DFT results

Q: What does sX-LDA give for triclinic C10H8Br2F2Sb2Pt (space group P-1, no. 2)?
A: The theoretical band gap Eg is 0.75 eV.